With r2SCAN+U, we obtain for orthorhombic Ba₃BiFe₂O₉ [Pnnm] (remark: the magnetic order is undecided) a total magnetic moment per atom of 0.07 Bohr magnetons per atom.
Calculations on monoclinic Cr(SeO₃)₂ [P2₁/c] with r2SCAN+rVV10 yield a total magnetic moment per atom of 0.22 Bohr magnetons per atom.
Calculations on monoclinic Sc₃Ir₁₀Ga₇ [C2/m] with r²SCAN yield a total magnetic moment per atom of 0.00 Bohr magnetons per atom.
Calculations on monoclinic SiH₂Te [P2₁/c] with r2SCAN+D4 yield a total magnetic moment per atom of 0.00 Bohr magnetons per atom.
Calculations on trigonal CrZnAsSe [P3m1] with r²SCAN yield a total magnetic moment per atom of 0.76 Bohr magnetons per atom.
Calculations on monoclinic Ag₇ZrF₁₅ [Cm] with r²SCAN yield a total magnetic moment per atom of 0.00 Bohr magnetons per atom.
With r²SCAN, we obtain for Th2Sn [P63/mmc] a total magnetic moment per atom of 0.00 Bohr magnetons per atom.
With r²SCAN, we obtain for trigonal CsLi₃Cd₂Se₄ [P3̄m1] a total magnetic moment per atom of 0.00 Bohr magnetons per atom.
Calculations on Cs5GdS4 [P-42m] with PBE yield a total magnetic moment per atom of 0.70 Bohr magnetons per atom.
With r²SCAN, we obtain for hexagonal CaInAlP₂ [P6₃mc] a total magnetic moment per atom of 0.00 Bohr magnetons per atom.
With rev-vdW-DF2, we obtain for Ba2ZnP2 [Ibam] a total magnetic moment per atom of 0.00 Bohr magnetons per atom.
Calculations on LiNpO4 [Cmmm] with r²SCAN yield a total magnetic moment per atom of 0.00 Bohr magnetons per atom.
With r2SCANh, we obtain for LiCaAlF6 [P312] a total magnetic moment per atom of 0.00 Bohr magnetons per atom.
With r²SCAN, we obtain for tetragonal RbNi(CN)₂Cl [I4/mmm] a total magnetic moment per atom of 0.00 Bohr magnetons per atom.
Calculations on tetragonal Ta₂B [I4/mcm] with r²SCAN yield a total magnetic moment per atom of 0.00 Bohr magnetons per atom.
With r²SCAN, we obtain for trigonal Cu₂HfZrSe₄ [P3m1] a total magnetic moment per atom of 0.00 Bohr magnetons per atom.